DFT results

monoclinic InSb$_3$Se$_6$ (P2$_1$/m) by r²SCAN+rVV10 -> electron effective mass 0.25 m0
Li3GaGeO5 (Pna21) by DFT (r2SCAN) -> electron effective mass 0.49 m0
CsCrGeTe3 (P21/m) by r²SCAN+rVV10 -> electron effective mass 0.90 m0
tetragonal CaAcCr$_2$O$_8$ (I$\bar{4}$m2) by r²SCAN+U -> electron effective mass 4.70 m0
cubic LiTl$_2$AsF$_6$ (Fm$\bar{3}$m) by DFT (r2SCAN) -> electron effective mass 1.30 m0
NaNiIrO4 (Imma) by r²SCAN+U -> electron effective mass 0.72 m0
monoclinic C$_2$H$_8$CuMoN$_2$O$_4$ (P2$_1$/c) by r²SCAN+rVV10 -> electron effective mass 18.00 m0
K3VCl6 (P21/c) by r²SCAN+U+rVV10 -> electron effective mass 33.00 m0